First-principles data

nickel monosilicide [Pnma, No. 62], off-center O on the Ni site
functional: PBEsol + defect scattering theory
remark: not checked against measurements
isotropic average of the dilute-limit defect resistivity per at.%: 21.3 μΩ cm per at.%

glassy InGaZnO4, O atom (bonded to 2 In, 1 Ga and 1 Zn at 1.85 to 2.24 Å), melt-quench model no. 6, without defects
functional: r²SCAN
remark: such values missed their lab check; a learned potential made the glass
¹⁷O quadrupole coupling constant (C_Q): 3.76 MHz
quadrupolar asymmetry parameter ηQ: 0.77

aqueous cleavage of the Ge-N bond of Ge(OH)3-NHGeH3 (a cluster model of germanium oxynitride) by OH⁻, explicit solvation by 3 further H2O, 1 mol dm⁻³ etchant, by an associative mechanism
functional: LC-ωPBE-D3(BJ)/SMD//B3LYP-D4
remark: this method missed its lab check
G_rel of the 3rd intermediate (adduct, T = 25 °C, zero at isolated reactants): 14.7 kJ/mol
fourth transition-state free energy with respect to infinitely separated reactants (germanium–nitrogen bond cleavage, 25 °C): 20.2 kJ/mol
ΔG of the product complex vs. separated reactants (25 °C): -10.1 kJ/mol

gaseous Pd(allyl)H, name: (allyl)hydridopalladium
functional: ωB97M-V//ωB97X-D3(BJ)
remark: not checked against measurements; unsure, as CCSD(T) disagrees
IE_ad (rearranged cation structure): 6.61 eV